According to DFT (PBEsol), the (110) facet of TiAgAl2 (space group P4mm) (thickness t = 6.3 Å) has a surface energy σ of 1.39 J/m².

According to r2SCAN meta-GGA, the (010) surface of Mg2CdS2Se (space group Cmc21) (7.1 Å film) has a surface energy σ of 0.51 J/m².

According to r2SCAN meta-GGA, the (10-10) surface of Sc4Au3Sn (space group R-3m) (4.2 Å film) has a surface energy σ of 1.28 J/m².

At the DFT-LDA level, the (10-10) surface of Hf6PdGa2 (space group P-62m) (20.2 Å film) (remark: doubtful: it includes the strain energy of another functional's geometry) shows a surface energy σ of 2.39 J/m².